{"formula": "amorphous HfO2 surface bearing 6.7 OH groups per nm²", "case": "reaction triazole → C2H2N3* + H* (by N-H scission; triazole = 1,2,4-triazole), cell footprint 1.19 nm², gas pressure set to 10 Pa", "xc": "transition-state theory on ωB97M-V//r2SCAN+rVV10", "remark": "r2SCAN+rVV10 missed its lab check on sticking probabilities; one patch of a glass that a learned potential made; with estimated vibrations", "log k (base 10, k in s⁻¹) for the surface reaction from the adsorbed state at 250 °C": 8.8}